Q: What does hybrid DFT (HSE06) give for PdNiF6 (#148) ([0001], [11-20] shear strain component = +0.75%)?
A: The lowest optical phonon at the zone centre (negative if imaginary) is 138.1 cm⁻¹.

Task: estimate the MN15-L result for Sr2MgZn (P4/mmm) (+2.25% shear strain between [100] and [001]).
Answer: density of states within about 0.2 eV of the Fermi level 0.861 states/eV per atom and mean Fermi velocity 3.927 10⁵ m/s

Q: What does DFT-PBEsol give for InGeI2Br (#8)?
A: The bulk modulus is 14 GPa.

Task: estimate the vdW-DF3-opt2 result for NaLiZrF6 (#149).
Answer: shear modulus (Hill average) 28.88 GPa, Young's modulus (Hill average) 73.36 GPa, highest zone-centre vibration of the computed cell 563.6 cm⁻¹, energy of mixing from Na2ZrF6 and Li2ZrF6 in the P-31m structure 13.79 meV/atom, Poisson's ratio (Hill average) 0.270 and longitudinal speed of sound in a polycrystal 5.153 km/s